Calculated properties

LAK + Boltzmann transport with a constant mean free path run on LaOs4B4 (space group P42/n), r2SCAN structure (remark: not checked against measurements) finished: [ρ(B) − ρ(0)]/ρ(0) (orbital, B ⊥ J, mean of three axes, Bλ = 100 T nm) = 2.6 %, [ρ(B) − ρ(0)]/ρ(0) (orbital, B ⊥ J, mean of three axes, Bλ = 1000 T nm) = 57 %, longitudinal orbital magnetoresistance Δρ/ρ at Bℓ = 100 T nm, averaged over three axes = 1.3 %, longitudinal orbital magnetoresistance Δρ/ρ at Bℓ = 1000 T nm, averaged over three axes = 24 %
r2SCAN + Boltzmann transport with a constant mean free path run on Pd5InSe (space group P4/mmm), r2SCAN structure (remark: not checked against measurements) finished: [ρ(B) − ρ(0)]/ρ(0) (orbital, B ⊥ J, mean of three axes, Bλ = 100 T nm) = 1.4 %, [ρ(B) − ρ(0)]/ρ(0) (orbital, B ⊥ J, mean of three axes, Bλ = 1000 T nm) = 40 %, longitudinal orbital magnetoresistance Δρ/ρ at Bℓ = 100 T nm, averaged over three axes = 0.77 %, longitudinal orbital magnetoresistance Δρ/ρ at Bℓ = 1000 T nm, averaged over three axes = 17 %
HSE06 + Boltzmann transport with a constant mean free path run on Hg (space group P6/mmm), r2SCAN structure (remark: not checked against measurements; the lattice has imaginary phonons at 295 K in one or more functionals) finished: [ρ(B) − ρ(0)]/ρ(0) (orbital, B ⊥ J, mean of three axes, Bλ = 100 T nm) = 1.2 %, [ρ(B) − ρ(0)]/ρ(0) (orbital, B ⊥ J, mean of three axes, Bλ = 1000 T nm) = 44 %, longitudinal orbital magnetoresistance Δρ/ρ at Bℓ = 100 T nm, averaged over three axes = 0.29 %, longitudinal orbital magnetoresistance Δρ/ρ at Bℓ = 1000 T nm, averaged over three axes = 6.3 %
PBEsol + Boltzmann transport with a constant mean free path run on CaPd2Al3 (space group P6/mmm), r2SCAN structure (remark: not checked against measurements) finished: [ρ(B) − ρ(0)]/ρ(0) (orbital, B ⊥ J, mean of three axes, Bλ = 100 T nm) = 8.0 %, [ρ(B) − ρ(0)]/ρ(0) (orbital, B ⊥ J, mean of three axes, Bλ = 1000 T nm) = 130 %, longitudinal orbital magnetoresistance Δρ/ρ at Bℓ = 100 T nm, averaged over three axes = 3.4 %, longitudinal orbital magnetoresistance Δρ/ρ at Bℓ = 1000 T nm, averaged over three axes = 37 %
HSE06 + Boltzmann transport with a constant mean free path run on La3Ge3Cl2 (space group C2/m), r2SCAN structure, axes b < c < a (remark: not checked against measurements; without dispersion, so weakly bound layers or chains may lie too far apart) finished: [ρ(B) − ρ(0)]/ρ(0) (orbital, B ⊥ J, mean of three axes, Bλ = 100 T nm) = 2.6 %, [ρ(B) − ρ(0)]/ρ(0) (orbital, B ⊥ J, mean of three axes, Bλ = 1000 T nm) = 50 %, longitudinal orbital magnetoresistance Δρ/ρ at Bℓ = 100 T nm, averaged over three axes = 1.4 %, longitudinal orbital magnetoresistance Δρ/ρ at Bℓ = 1000 T nm, averaged over three axes = 19 %
r2SCAN + Boltzmann transport with a constant mean free path run on Y3GaC (space group Pm-3m), r2SCAN structure (remark: not checked against measurements; its Fermi surface is small, so slight doping could change this greatly) finished: [ρ(B) − ρ(0)]/ρ(0) (orbital, B ⊥ J, mean of three axes, Bλ = 100 T nm) = 8.0 %, [ρ(B) − ρ(0)]/ρ(0) (orbital, B ⊥ J, mean of three axes, Bλ = 1000 T nm) = 230 %, longitudinal orbital magnetoresistance Δρ/ρ at Bℓ = 100 T nm, averaged over three axes = 1.4 %, longitudinal orbital magnetoresistance Δρ/ρ at Bℓ = 1000 T nm, averaged over three axes = 10 %
r2SCAN + Boltzmann transport with a constant mean free path run on NiAs-type PdTe, r2SCAN structure (remark: not checked against measurements) finished: [ρ(B) − ρ(0)]/ρ(0) (orbital, B ⊥ J, mean of three axes, Bλ = 100 T nm) = 2.6 %, [ρ(B) − ρ(0)]/ρ(0) (orbital, B ⊥ J, mean of three axes, Bλ = 1000 T nm) = 50 %, longitudinal orbital magnetoresistance Δρ/ρ at Bℓ = 100 T nm, averaged over three axes = 1.6 %, longitudinal orbital magnetoresistance Δρ/ρ at Bℓ = 1000 T nm, averaged over three axes = 25 %
HSE06 + Boltzmann transport with a constant mean free path run on primitive tetragonal LuRh4B4, r2SCAN structure (remark: not checked against measurements) finished: [ρ(B) − ρ(0)]/ρ(0) (orbital, B ⊥ J, mean of three axes, Bλ = 100 T nm) = 1.6 %, [ρ(B) − ρ(0)]/ρ(0) (orbital, B ⊥ J, mean of three axes, Bλ = 1000 T nm) = 34 %, longitudinal orbital magnetoresistance Δρ/ρ at Bℓ = 100 T nm, averaged over three axes = 0.87 %, longitudinal orbital magnetoresistance Δρ/ρ at Bℓ = 1000 T nm, averaged over three axes = 18 %
HSE06 + Boltzmann transport with a constant mean free path run on Ni4B3 (space group C2/c), r2SCAN structure, axes b < a < c (remark: not checked against measurements) finished: [ρ(B) − ρ(0)]/ρ(0) (orbital, B ⊥ J, mean of three axes, Bλ = 100 T nm) = 2.0 %, [ρ(B) − ρ(0)]/ρ(0) (orbital, B ⊥ J, mean of three axes, Bλ = 1000 T nm) = 48 %, longitudinal orbital magnetoresistance Δρ/ρ at Bℓ = 100 T nm, averaged over three axes = 1.2 %, longitudinal orbital magnetoresistance Δρ/ρ at Bℓ = 1000 T nm, averaged over three axes = 24 %
PBEsol + Boltzmann transport with a constant mean free path run on Ba3CrN3 (space group P63/m), r2SCAN structure (remark: not checked against measurements; the structure isn't fully relaxed) finished: [ρ(B) − ρ(0)]/ρ(0) (orbital, B ⊥ J, mean of three axes, Bλ = 100 T nm) = 0.66 %, [ρ(B) − ρ(0)]/ρ(0) (orbital, B ⊥ J, mean of three axes, Bλ = 1000 T nm) = 48 %, longitudinal orbital magnetoresistance Δρ/ρ at Bℓ = 100 T nm, averaged over three axes = 0.42 %, longitudinal orbital magnetoresistance Δρ/ρ at Bℓ = 1000 T nm, averaged over three axes = 25 %
PBEsol + Boltzmann transport with a constant mean free path run on Mg2TiIr5B2 (space group P4/mbm), r2SCAN structure (remark: not checked against measurements) finished: [ρ(B) − ρ(0)]/ρ(0) (orbital, B ⊥ J, mean of three axes, Bλ = 100 T nm) = 2.8 %, [ρ(B) − ρ(0)]/ρ(0) (orbital, B ⊥ J, mean of three axes, Bλ = 1000 T nm) = 58 %, longitudinal orbital magnetoresistance Δρ/ρ at Bℓ = 100 T nm, averaged over three axes = 1.1 %, longitudinal orbital magnetoresistance Δρ/ρ at Bℓ = 1000 T nm, averaged over three axes = 20 %
LAK + Boltzmann transport with a constant mean free path run on CaIr2Ge2 (space group I4/mmm), r2SCAN structure (remark: not checked against measurements) finished: [ρ(B) − ρ(0)]/ρ(0) (orbital, B ⊥ J, mean of three axes, Bλ = 100 T nm) = 0.46 %, [ρ(B) − ρ(0)]/ρ(0) (orbital, B ⊥ J, mean of three axes, Bλ = 1000 T nm) = 16 %, longitudinal orbital magnetoresistance Δρ/ρ at Bℓ = 100 T nm, averaged over three axes = 0.17 %, longitudinal orbital magnetoresistance Δρ/ρ at Bℓ = 1000 T nm, averaged over three axes = 7.5 %
LAK + Boltzmann transport with a constant mean free path run on LiPd2Tl (space group I4/mmm), r2SCAN structure (remark: not checked against measurements) finished: [ρ(B) − ρ(0)]/ρ(0) (orbital, B ⊥ J, mean of three axes, Bλ = 100 T nm) = 0.65 %, [ρ(B) − ρ(0)]/ρ(0) (orbital, B ⊥ J, mean of three axes, Bλ = 1000 T nm) = 22 %, longitudinal orbital magnetoresistance Δρ/ρ at Bℓ = 100 T nm, averaged over three axes = 0.37 %, longitudinal orbital magnetoresistance Δρ/ρ at Bℓ = 1000 T nm, averaged over three axes = 10 %
HSE06 + Boltzmann transport with a constant mean free path run on ZrNiAl-type LaPtSn, r2SCAN structure (remark: not checked against measurements) finished: [ρ(B) − ρ(0)]/ρ(0) (orbital, B ⊥ J, mean of three axes, Bλ = 100 T nm) = 1.0 %, [ρ(B) − ρ(0)]/ρ(0) (orbital, B ⊥ J, mean of three axes, Bλ = 1000 T nm) = 49 %, longitudinal orbital magnetoresistance Δρ/ρ at Bℓ = 100 T nm, averaged over three axes = 0.30 %, longitudinal orbital magnetoresistance Δρ/ρ at Bℓ = 1000 T nm, averaged over three axes = 8.9 %
PBEsol + Boltzmann transport with a constant mean free path run on YPt2B (space group P6222), r2SCAN structure (remark: not checked against measurements) finished: [ρ(B) − ρ(0)]/ρ(0) (orbital, B ⊥ J, mean of three axes, Bλ = 100 T nm) = 2.3 %, [ρ(B) − ρ(0)]/ρ(0) (orbital, B ⊥ J, mean of three axes, Bλ = 1000 T nm) = 85 %, longitudinal orbital magnetoresistance Δρ/ρ at Bℓ = 100 T nm, averaged over three axes = 0.65 %, longitudinal orbital magnetoresistance Δρ/ρ at Bℓ = 1000 T nm, averaged over three axes = 13 %
PBEsol + Boltzmann transport with a constant mean free path run on BaRh2B2 (space group I4/mmm), r2SCAN structure (remark: not checked against measurements) finished: [ρ(B) − ρ(0)]/ρ(0) (orbital, B ⊥ J, mean of three axes, Bλ = 100 T nm) = 2.3 %, [ρ(B) − ρ(0)]/ρ(0) (orbital, B ⊥ J, mean of three axes, Bλ = 1000 T nm) = 67 %, longitudinal orbital magnetoresistance Δρ/ρ at Bℓ = 100 T nm, averaged over three axes = 0.74 %, longitudinal orbital magnetoresistance Δρ/ρ at Bℓ = 1000 T nm, averaged over three axes = 13 %